Computed values

We ran PET-OMat-S (machine-learned potential) on TaNbPd10 (C2/m) and found that its volume is 15.6 Å³ per atom.
When PS2 (C2/m) is calculated with HSE06+D3(BJ), the volume is 18.9 Å³ per atom.
We ran r2SCAN on Mo3WO12 (Cm) and found that its volume is 14.1 Å³ per atom.
We ran AM05 on GaAl2B2Sb5 (R3m) and found that its volume is 24.5 Å³ per atom.
We ran HSE06 on PdNi (Pm-3m) and found that its volume is 13.2 Å³ per atom.
When LiAg3TiSe3S (R3m) is calculated with r2SCAN, the volume is 24.9 Å³ per atom.
When Mg3ZnO4 (R-3m) (under uniaxial strain of -1% in the [0001] direction) is calculated with rigid-ion Morse (force field), the volume is 9.4 Å³ per atom.
We ran WC on LaAu2Pb2 (I4/mmm) and found that its volume is 26.2 Å³ per atom.